First-principles data

clean (0001)-oriented α-Al$_{2}$O$_{3}$ surface, O atom (in C3H5O2; bonded to C, and to Al of the surface) of reacted EtCOOH (split into C3H5O2 (on Al) and H (on O)), θ = 0.73 nm⁻² | HSE06 ΔSCF on r2SCAN+rVV10 geometries (remark: not checked against measurements; other products may be lower) | core-level O 1s binding-energy shift (relative to O bonded to C in gaseous EtCOOH): -0.61 eV
amorphous indium zinc oxide with an atomic In:Zn ratio of 1:3, In atom (neighbours O at 2.12, 2.13, 2.21, 2.24 and 2.25 Å; nearest metal Zn at 2.90 Å; 4.15 Å from the defect) at an O vacancy (charge +1; the missing O was bonded to 1 In and 3 Zn; nearest metals Zn at 1.8 Å, Zn at 2.0 Å, Zn at 2.4 Å, In at 2.6 Å and Zn at 3.1 Å) | HSE06 on r2SCAN geometries (remark: a learned potential made the glass; it may ionize in a larger cell; this form is never the stable one in HSE06) | s-channel spin population in the atom's projector augmented-wave sphere: 0.003 electrons | p-electron spin moment of the atom within its PAW sphere: 0.001 electrons | atomic d spin population ρ$_{d}$ within the PAW radius: 0.000 electrons
H-terminated Si(111) (one H per surface Si) after addition of 2.6 HCl per nm², recoil ejection of Cl from the surface, 3.997 eV Cl recoil perpendicular to and away from the surface, outermost site, 1 Cl–Si surface bond, cell area 1.15 nm², 0 K, one run | r2SCAN molecular dynamics | max. displacement in the slab as the Cl$_{3}$Si group gets clear: 0.26 Å
amorphous gallium zinc oxide with an atomic Ga:Zn ratio of 1:1, O atom (bonded to 2 Ga and 1 Zn; 2.87 Å from the defect) at an O vacancy holding one H (charge -1; as H on metal; the missing O was bonded to 2 Ga and 2 Zn; nearest metals Zn at 1.9 Å, Ga at 2.1 Å, Ga at 2.1 Å, Zn at 2.2 Å and Zn at 3.2 Å) | HSE06 on r2SCAN geometries (remark: such values missed their lab check; a learned potential made the glass; metals trap two of the electrons, and in HSE06 such forms are almost never as stable as charge +1) | electric quadrupole coupling constant C_Q of the O-17 nucleus: 6.16 MHz
clean Si(001)-2×1, with one Sb atom in the nearest like top site that isn't bonded to the site, reaction SiH2Cl2(g) → SiHCl2* + H* (dissociative adsorption) at the two atoms of one dimer (bare Si and bare Si), 2.36 nm² cell | RPBE//r2SCAN+rVV10 (remark: not checked against measurements) | binding energy before reaction (negative if bound): 0.12 eV | energy of the product relative to the separated reactants: -1.70 eV | reaction energy at the most stable site found, from separated reactants to product: -1.66 eV
amorphous 5:1:3 indium-gallium-zinc oxide, O atom (neighbours Zn at 1.88 Å (which has 4 O), Zn at 1.91 Å (4 O), In at 2.07 Å (5 O); 3.73 Å from the defect) at an O vacancy (charge 0; the missing O was bonded to 3 In; nearest metals In at 2.0 Å, Zn at 2.2 Å, In at 2.4 Å, In at 2.5 Å and In at 2.9 Å) | r2SCAN with a full core hole (remark: such values missed their lab check; a learned potential made the glass; the structure isn't a minimum in HSE06; it may ionize in a larger cell) | O K-edge XANES onset shift (same atom, with defect minus without): -0.37 eV | change in oxygen K-edge X-ray absorption centroid energy from that of the same atom without the defect: 0.08 eV
the reaction MoO2Br2* + SiCl3* → MoO2Br* + SiBrCl3* on Si-terminated tetragonal MoSi2(112) | rev-vdW-DF2 (remark: this method missed its lab check; further bonds break past the saddle) | activation barrier with respect to the separately adsorbed reactants: 0.82 eV
non-crystalline TiO$_{2}$ with 4.1 surface OH groups per square nanometer, reaction butanal → butanal* (bound by its C and its O), cell footprint 1.46 nm² | r2SCAN+rVV10 (remark: one patch of a glass that a learned potential made) | partial charge of the reacting Ti atom at the transition state from Bader analysis: 2.37 e | partial charge of the reacting C atom at the transition state from Bader analysis: 1.01 e
Si(GeH$_{3}$)$_{2}$(SiH$_{3}$)–H molecule in an aqueous medium, unreacted, with the bond to be attacked shown as a dash | B3LYP-D4/C-PCM | Si–H_LG distance (LG: leaving group): 1.490 Å
gas-phase ligand exchange CuI + SiH3N(CH3)2 → Cu(N(CH3)2) + SiH3I | ωB97M-V//ωB97X-D3(BJ) (remark: not checked against measurements) | Δ$_{r}$H(298 K): 167.0 kJ/mol | ΔG of reaction at 100 °C and 1 bar: 165.1 kJ/mol | ΔG of reaction at 200 °C and 1 bar: 164.4 kJ/mol | ΔG of reaction at 300 °C and 1 bar: 163.7 kJ/mol | ΔG of reaction at 400 °C and 1 bar: 162.9 kJ/mol
Ni_6 on single-layer MoSe$_{2}$, lowest-energy isomer identified, without surface reaction | rev-vdW-DF2 (remark: the same calculation in r2SCAN+rVV10 missed its lab check; rests on an intact structure that is metastable against reacting with the surface) | E$_{detach}$ (one atom to an isolated adatom): 0.39 eV | splitting energy into 4-atom + 2-atom adsorbed clusters: 0.64 eV | splitting energy into 3-atom + 3-atom adsorbed clusters: 0.70 eV
gaseous RuI3⁺, quintet, cation of: ruthenium triiodide | B2GP-PLYP-D3(BJ)//ωB97X-D3(BJ) (remark: the singlet is spin-contaminated, so the true gap may differ much; a ground state's spin is unsure) | spin-splitting energy E$_{singlet}$ − E$_{quintet}$ (no ZPE): 0.05 eV